Mn adatom on bare WC(0001), W-terminated / r2SCAN+rVV10 (remark: this method missed its lab check on metal adatoms; functionals disagree on its spin) / adatom adsorption energy, E_ads = E(slab+atom) − E(slab) − E(atom) -3.061 eV
reaction Ru(CH2CHCHCH2)(PhEt)* → Ru(CH2CHCCH2)(PhEt)* + H* on Ru(10-15) precovered with 11.8 H per nm², 1.69 nm² cell, PhEt: ethylbenzene / optB88-vdW//rev-vdW-DF2 (remark: the same calculation in rev-vdW-DF2 missed its lab check on clean surfaces' barriers; it binds differently on the clean surface) / transition-state energy relative to that on the clean surface, both referenced to the gas phase 1.72 eV
monoclinic HfO2, interstitial Ag atom, charge +2, spin 1/2, about Ci symmetry, nucleus: Hf with 7 O at 2.03 to 2.25 Å and 1 Ag at 2.59 Å, 2.59 Å from the atom with the most spin, mean of 2 alike / HSE / spin-up minus spin-down electron count in the atom's Voronoi cell -0.009 electrons / spin-up minus spin-down p occupation in the atom's PAW sphere -0.001 electrons / integrated d spin density inside the atomic PAW sphere -0.007 electrons
the gas-phase protolysis TaCp(CO)4 + HI → TaI(CO)4 + CpH / ωB97M-V//ωB97X-D3(BJ) (remark: this method missed its lab check on activation energies; DFT didn't confirm the whole path; part of the path wasn't followed, so the barrier may be higher) / relative enthalpy ΔH of the singlet TS at 298 K (separated reactants as zero) 130.0 kJ mol⁻¹
(111) CoAl surface [Pm-3m], Al atom 0.64 Å below the topmost atom on the Co-terminated side of a relaxed 16.3 Å thick (1×1) slab, other side Al-terminated, cleaved between planes 0.81 Å apart / r²SCAN / outward displacement from the ideal bulk position 0.02 Å / magnitude of the lateral shift from the unrelaxed bulk position 0.00 Å / Bader charge 1.68 e / nearest Al–Co separation 2.389 Å
a-InGaZnO4 with OH coverage of 6.9 nm⁻², Si atom (in C4H11O3Si; bonded to 3 O, and to O of the surface) of the adsorbed product of the step O-Si(OEt)3* + H2O → O-Si(OH)(OEt)2* + EtOH (earlier: Si(OEt)4 binds at O-H and loses OEt as EtOH), surface coverage 0.86 nm⁻² / PBEsol ΔSCF on r2SCAN+rVV10 geometries (remark: its lab check passed, but had no case like this; one small patch, and a learned potential made the glass; the surface is metastable, as it has a lower form; the product may have lower forms) / Si 2p3/2 binding energy (referenced to the vacuum level of the adsorbate-free surface, calibrated to one measured line) 106.24 eV
additional S atom in a-Ti35Al15N50, mean across supercells / r2SCAN on a learned potential's geometries (remark: a learned potential made the glass; too high, as those sites weren't relaxed in DFT) / median energy of the non-lowest sites above the most stable 4.39 eV
splitting of the Si–Si bond of the Si model cluster SiH3-SiH3 on reaction with the NH2O⁻ anion under aqueous conditions, associative pathway, 3 additional explicit waters, etchant concentration 1 mol/L / ωB97M-V/C-PCM//B3LYP-D4 (remark: this method missed its lab check) / ΔG of the reactant complex vs. separated reactants (25 °C) 18.5 kJ mol⁻¹ / G_rel of the 1st intermediate (adduct, T = 25 °C, referenced to separated reactants) 4.1 kJ mol⁻¹ / relative free energy of the bond-cleaved second intermediate bearing a new group on its center (25 °C, sum of isolated reactants set to zero) 21.6 kJ mol⁻¹ / free energy of the third activated complex (H transfer) relative to the sum of the individual reactant free energies at 25 °C 32.8 kJ mol⁻¹ / ΔG of the product complex vs. separated reactants (25 °C) -83.7 kJ mol⁻¹
amorphous phase of In-Ga-Zn-O with 2:3:1 cation stoichiometry, O atom (bonded to 2 Ga and 1 Zn; 3.01 Å from the defect) at an O vacancy (charge 0; the missing O was bonded to 3 In; nearest metals In at 1.4 Å, In at 2.1 Å, In at 2.2 Å, Ga at 3.1 Å and Zn at 3.3 Å) / LAK on r2SCAN geometries (remark: such values missed their lab check; a learned potential made the glass) / ¹⁷O C_Q 5.47 MHz
Si36O75H6 model of amorphous SiO2 with a 1:6 OH-to-Si ratio, reaction Si-O + CH3OH → Si-OCH3 + H-O of one molecule with one Si-O bond, attack on Si bonded to 4 O, cleaving one typical 1.62 Å bond to O that bridges 2 Si at 128° / r2SCAN on r2SCAN+rVV10 geometries (remark: barely checked against measurements; the glass is a bond-switching model; probably about 0.2 eV too low, to judge by coupled cluster on molecules; the highest of 2 saddles; a higher saddle may lie on the way) / transition-state energy relative to the gas-phase molecule and pristine glass 1.92 eV / transition-state energy above the molecule's lowest state beside the bond 1.70 eV
3-atom silver cluster on the bare (110) surface of rutile TiO2, most stable structure located, not reacted with the substrate / GGA-PBEsol (remark: the same calculation in r2SCAN+rVV10 missed its lab check; depends on the slab's thickness) / Eb/n relative to isolated adatoms (positive = attractive) 0.95 eV / E_detach (one atom to an isolated adatom) 1.36 eV / ΔE per atom relative to bulk metal 1.20 eV / cohesive energy per atom of the adsorbed cluster, including its bonding to the surface, vs. free atoms (positive = bound) 1.89 eV
substrate-free ZrO2 film 5 cation layers thick, cut parallel to the (111) plane of the cubic Fm-3m crystal, 2 H2O(ads) per side per cell, cell area 45 Å² / r2SCAN+rVV10 (remark: not checked against measurements; the film left that phase as it relaxed, and what it became depends on the search) / average bond length of surface OH bridging 3 metal atoms 2.34 Å / avg. OH Bader charge (at the surface, bound to 3 cations) -0.70 e
a-InGaO (In:Ga = 1:2), Ga atom (bonded to 4 O; 3.37 Å from the defect) at an O vacancy holding one H (charge -1; as H on metal; the missing O was bonded to 1 In and 3 Ga; nearest metals Ga at 1.7 Å, Ga at 1.9 Å, Ga at 2.2 Å, In at 2.5 Å and Ga at 3.4 Å) / r²SCAN (remark: not checked against measurements; a learned potential made the glass; it may ionize in a larger cell; metals trap two of the electrons, and in HSE06 such forms are almost never as stable as charge +1; without the cell's charged background, about 0.2 eV higher per unit of positive charge; with the core hole its sign may differ) / ΔEB(Ga 1s, initial state) with respect to the pristine-film Ga average 0.38 eV / Ga 1s BE shift (initial state only, same atom, defective minus pristine) 0.09 eV
Ni/Si-terminated NiSi(010) with one Ni atom 0.1 Å below the surface replaced by Mg, indices refer to a cell with b < a < c / RPBE on rescaled rev-vdW-DF2 geometries (remark: the same calculation in rev-vdW-DF2 missed its lab check on pure metals; metastable, as a structure with a displaced host atom lies lower) / E_f(Mg_Ni) vs. solid Mg and FM bulk Ni 0.26 eV / segregation energy relative to the equivalent site 5.0 Å below the surface (negative if this site is favored) -2.20 eV
Cr-doped Σ13 (431)[-111] symmetric tilt grain boundary in bcc Mo, substituted for Mo where the boundary is most open, one solute atom per 1.01 nm² of grain boundary / r²SCAN (remark: this method missed its lab check) / ΔE_seg (bulk Mo substitutional reference, negative = exothermic segregation) 0.11 eV
fluorinated In2O3(111) surface of the bixbyite phase at a F coverage of 3.4 nm⁻², reaction In(OiPr)2* + F* → In vacancy + InF(OiPr)2(g) at a top In atom (originally bonded to 3 O and 3 F), 1.78 nm² slab cell / HSE06-D3(BJ)//r2SCAN+rVV10 (remark: not checked against measurements) / E_des of the etch product 6.94 eV